Calculated properties

Formula; Case; Theory; Remark; Kinetic energy of the target slab 24.8 fs into the simulation [eV]; Kinetic energy of the target slab 67.4 fs into the simulation [eV]; Kinetic energy of the target slab 153.7 fs into the simulation [eV]
pristine copper (111) surface; one impact of a neutral 25 eV O atom, incident along the normal, aimed at a point 0.1 Å from the highest Cu atom, on a line that passes 0.10 Å from Cu at the top and 1.36 Å from Cu 2.1 Å below the top, slab at 0 K, depths below the host's highest atom, negative above it; r2SCAN molecular dynamics; one trajectory, not a mean; 12.05; 7.31; 4.52